Calculated properties

With HSE06, we obtain for AgAu2Al3O6 in Cmcm, orthorhombic a theoretical E_g (direct) of 2.23 eV and a theoretical E_gap with SO coupling of 2.13 eV.